When Na₂KSb (space group Fm3̄m) (pressure: 3 GPa) is calculated with PET-MAD-S 1.6 (machine-learned potential), the isotropic average of the lattice thermal conductivity tensor at 300 K is 3.346 W m-1 K-1 and the κ_l,avg (300 K, no isotope scattering) is 3.357 W m-1 K-1. When ZrNb₂CN₂ (space group P3m1) is calculated with PBEsol, the c33 is 462.3 GPa, the c44 is 219.0 GPa, the isotropically averaged Drude plasma energy is 7.312 eV, the in-plane Drude plasma frequency is 7.350 eV, the unscreened plasma frequency along c is 7.236 eV and the product of resistivity and electron mean free path, averaged over directions is 7.127 10⁻¹⁶ Ω m².